[r2SCAN+rVV10] Ca adatom on free-standing graphene with a hexavacancy (one six-membered ring missing) whose 6 rim atoms are replaced by N, relaxed adsorption geometry (remark: the spin state depends on the k-mesh): Hirshfeld moment of Ca = 0.01 μB, net spin moment = 0.61 μB
[r2SCAN+rVV10] single Ca atom on freestanding pristine monolayer HfSe₂ in the 1T phase, relaxed adsorption geometry (remark: the spin state depends on the k-mesh): Hirshfeld moment of Ca = 0.02 μB, net spin moment = 2 μB